Compound  Case  Method  Remark  l = 0 component of the spin population in the atom's PAW augmentation sphere [electrons]  p component of the local spin magnetization in the PAW sphere [electrons]
amorphous InGaZnO4  O atom (neighbours Ga at 1.86 Å (which has 4 O), Zn at 1.97 Å (4 O), In at 2.10 Å (4 O); 3.23 Å from the defect) at an O vacancy (charge +1; the missing O was bonded to 2 In and 1 Ga; nearest metals In at 2.1 Å, In at 2.2 Å, Ga at 3.0 Å, In at 3.2 Å and Ga at 3.5 Å)  DFT (r2SCAN)  a learned potential made the glass; it may ionize in a larger cell; this form is never the stable one in HSE06  0.005  0.048